Crystal, Space group, System, Theory, Remark, Principal ⁶⁹Ga hyperfine value (smallest in size) [MHz], Principal ⁶⁹Ga hyperfine value (middle in size) [MHz], Principal ⁶⁹Ga hyperfine value (largest in size) [MHz]
wurtzite GaN, P63mc, "B on Ga's site next to a vacancy of Ga, charge -2, spin 1/2, about C1 symmetry, nucleus: Ga with 4 N at 1.94 to 2.00 Å, 3.25 Å from the atom with the most spin", DFT-HSE06, the isotropic part lacks core polarization, -7.12, -8.62, -9.35